First-principles data

| formula | symmetry | system | theory | mean outward NN displacement Δr around the defect [angstrom] | maximum displacement of a host atom from its unrelaxed position [angstrom] |
|---|---|---|---|---|---|
| HfSiTe | P4/nmm | neutral tellurium on the silicon site, 24-atom supercell | r2SCAN+D3(BJ) | 0.102 | 0.142 |
| ordered Sc0.8In0.2N | R-3m | neutral nitrogen vacancy defect (site 2 of 3), 30-atom supercell | PBEsol | 0.099 | 0.102 |
| Pt3TiSSe7 | Pm | neutral sulfur on the platinum site (next to 2 S and 4 Se), 24-atom supercell | PBE+D3(BJ) | 0.062 | 0.086 |
| D022 Al3Ta | I4/mmm | neutral tantalum on the aluminum site (site 2 of 2), 36-atom supercell | PBE | -0.003 | 0.045 |
| TiMo3Al2C2 | P3m1 | neutral Al-on-Mo antisite (site 2 of 3), 32-atom cell | PBEsol | -0.028 | 0.055 |
| ZrHfSi2O8 | I-4m2 | neutral zirconium vacancy defect, 48-atom supercell | PBEsol | 0.140 | 0.255 |
| ZnCd2MgO4 | Amm2 | neutral magnesium vacancy defect, 32-atom supercell | PBEsol | 0.332 | 0.382 |
| W3MoS4Te4 | P3m1 | neutral W vacancy (site 2 of 3), 36-atom cell | PBE+D3(BJ) | 0.005 | 0.187 |
| ordered NbS1.5Se0.5 | P3m1 | neutral sulfur vacancy defect (site 4 of 6), 36-atom supercell | PBE+D3(BJ) | 0.202 | 0.559 |
| SnInPd | P3m1 | neutral tin vacancy defect, 27-atom supercell | PBE | -0.391 | 0.849 |
| kyanite (Al2SiO5) | - | neutral silicon vacancy defect (site 2 of 2), 32-atom supercell | PBE | 0.203 | 0.345 |
| K4Cl3Br | R-3m | neutral Br vacancy, under +1% of biaxial strain in the (0001) plane ({111} on the underlying cubic axes), 32-atom cell | PBEsol | -0.003 | 0.005 |